Computed values

Cd2(SO3)(SO4) in Pm, #6 by r2SCAN meta-GGA => D_calc 4.71 g cm⁻³, ΔE vs. competing phases 73 meV atom⁻¹, E_coh 3.97 eV atom⁻¹
AgAuO2 in C2/m, #12 by r2SCAN+rVV10 => D_calc 10.01 g cm⁻³, E_coh 3.37 eV atom⁻¹
TaNi6Sn in Pmm2, #25 by r2SCAN meta-GGA => D_calc 11.05 g cm⁻³, ΔE vs. competing phases 53 meV atom⁻¹, E_coh 5.08 eV atom⁻¹, DOS at the Fermi level 0.60 per eV per atom
Tl3ErTeO6 in R-3c by r2SCAN meta-GGA => D_calc 8.46 g cm⁻³, ΔE vs. competing phases 170 meV atom⁻¹
BaS2 in C2/c, #15 by r2SCAN+rVV10 => D_calc 3.82 g cm⁻³, E_coh 4.48 eV atom⁻¹; vs experimental value: density 3.84 g/cm³ (YbS2 type, single crystal, X-ray density, X-ray diffraction)
CsBaInSe3 in Cmcm, #63 by r2SCAN+rVV10 => D_calc 4.59 g cm⁻³, ΔE vs. competing phases 67 meV atom⁻¹, E_coh 3.80 eV atom⁻¹
Na2B4O7 in I4_1cd, #110 by r2SCAN meta-GGA => D_calc 2.58 g cm⁻³, ΔE vs. competing phases -3 meV atom⁻¹, E_coh 6.13 eV atom⁻¹; vs experimental value: Na2B4O7 (amorphous): density 2.4 g/cm³ (described as glassy solid)
YTeBr in Cmcm, #63 by r2SCAN+D4 => D_calc 4.66 g cm⁻³, ΔE vs. competing phases 24 meV atom⁻¹
CaTm4Pd2Pb in I4/mcm, #140 by r2SCAN meta-GGA => D_calc 9.42 g cm⁻³, ΔE vs. competing phases 81 meV atom⁻¹, DOS at the Fermi level 0.99 per eV per atom
ErNi2Sn in P6_3/mmc, #194 by r2SCAN meta-GGA => D_calc 9.80 g cm⁻³, ΔE vs. competing phases 7 meV atom⁻¹, DOS at the Fermi level 0.56 per eV per atom
K2CoIrS4 in P2/m, #10 by r2SCAN+rVV10 => D_calc 5.01 g cm⁻³, ΔE vs. competing phases 24 meV atom⁻¹, E_coh 4.19 eV atom⁻¹
La3Te2I2 in R-3m, #166 by vdW-DF3-opt2 => D_calc 6.03 g cm⁻³, DOS at the Fermi level 0.809 per eV per atom
Y2Ir2Al in Immm, #71 by GGA-PBEsol => D_calc 9.93 g cm⁻³, DOS at the Fermi level 0.52 per eV per atom
BaCu in R-3m, #166 by r2SCAN+rVV10 => D_calc 4.79 g cm⁻³, ΔE vs. competing phases -14 meV atom⁻¹, E_coh 3.20 eV atom⁻¹, DOS at the Fermi level 0.52 per eV per atom
VNi6Al in Fm-3m, #225 by r2SCAN meta-GGA => D_calc 8.21 g cm⁻³, ΔE vs. competing phases 32 meV atom⁻¹, E_coh 4.84 eV atom⁻¹, DOS at the Fermi level 0.39 per eV per atom
LaNiGe in P4/nmm, #129 by r2SCAN meta-GGA => D_calc 7.14 g cm⁻³, ΔE vs. competing phases 51 meV atom⁻¹, E_coh 4.87 eV atom⁻¹, DOS at the Fermi level 0.76 per eV per atom
ScTi10As12 in P31m, #157 by r2SCAN meta-GGA => D_calc 5.64 g cm⁻³, ΔE vs. competing phases 34 meV atom⁻¹, E_coh 4.74 eV atom⁻¹, DOS at the Fermi level 0.61 per eV per atom
TiRu2Si2 in I4/mmm, #139 by r2SCAN meta-GGA => D_calc 7.38 g cm⁻³, ΔE vs. competing phases 244 meV atom⁻¹, E_coh 5.91 eV atom⁻¹, DOS at the Fermi level 0.44 per eV per atom
Cs2Zn(CO3)2 in I-42d by r2SCAN meta-GGA => D_calc 4.10 g cm⁻³, ΔE vs. competing phases 37 meV atom⁻¹, E_coh 4.90 eV atom⁻¹
ThPd2Al3 in P6/mmm by r2SCAN+rVV10 => D_calc 8.09 g cm⁻³, ΔE vs. competing phases -99 meV atom⁻¹, E_coh 5.31 eV atom⁻¹, DOS at the Fermi level 0.32 per eV per atom
SrCa3O4 in I4/mmm, #139 by r2SCAN meta-GGA => D_calc 3.84 g cm⁻³, ΔE vs. competing phases 35 meV atom⁻¹, E_coh 5.55 eV atom⁻¹
TlAsO2 in Cc, #9 by r2SCAN+rVV10 => D_calc 6.95 g cm⁻³, E_coh 3.90 eV atom⁻¹
Rh2PdPt in R3m, #160 by r2SCAN meta-GGA => D_calc 14.58 g cm⁻³, ΔE vs. competing phases 51 meV atom⁻¹, E_coh 5.14 eV atom⁻¹, DOS at the Fermi level 1.64 per eV per atom
LuOI in P4/nmm, #129 by r2SCAN+rVV10 => D_calc 7.81 g cm⁻³, ΔE vs. competing phases -92 meV atom⁻¹, E_coh 5.92 eV atom⁻¹
Ni2Pt3Be3 in P4/mmm, #123 by GGA-PBE => D_calc 13.36 g cm⁻³, ΔE vs. competing phases 104 meV atom⁻¹, E_coh 5.11 eV atom⁻¹, DOS at the Fermi level 0.44 per eV per atom
Sc4O4SeS in P-3m1, #164 by r2SCAN+rVV10 => D_calc 4.27 g cm⁻³, ΔE vs. competing phases 10 meV atom⁻¹, E_coh 6.73 eV atom⁻¹
ReCo3Si4 in R3, #146 by r2SCAN meta-GGA => D_calc 8.47 g cm⁻³, ΔE vs. competing phases 66 meV atom⁻¹, E_coh 5.43 eV atom⁻¹, DOS at the Fermi level 0.08 per eV per atom
Ba5Al4HfO13 in P6_3/mmc, #194 by r2SCAN meta-GGA => D_calc 6.02 g cm⁻³, E_coh 6.22 eV atom⁻¹
ZrNiCuSi2 in P4/nmm, #129 by r2SCAN meta-GGA => D_calc 6.43 g cm⁻³, ΔE vs. competing phases 13 meV atom⁻¹, E_coh 5.40 eV atom⁻¹, DOS at the Fermi level 0.41 per eV per atom
Pm2SnI2 in R-3m, #166 by vdW-DF3-opt2 => D_calc 6.10 g cm⁻³, ΔE vs. competing phases -21 meV atom⁻¹, DOS at the Fermi level 0.24 per eV per atom
ThCoSn in P-62m, #189 by r2SCAN+rVV10 => D_calc 10.93 g cm⁻³, ΔE vs. competing phases -18 meV atom⁻¹, E_coh 5.43 eV atom⁻¹, DOS at the Fermi level 0.26 per eV per atom
Ca2BiI in P6_3/mmc, #194 by r2SCAN+rVV10 => D_calc 4.90 g cm⁻³, ΔE vs. competing phases 31 meV atom⁻¹, E_coh 3.46 eV atom⁻¹